{"compound": "V_O–2H complex in low-density a-InGaZnO4 (4.75 g/cm³)", "method": "r²SCAN", "remark": "a learned potential made the glass; not checked against measurements", "lowest single-hop barrier, standard deviation over sites (q = 0, H moves among the metals) [eV]": 0.28}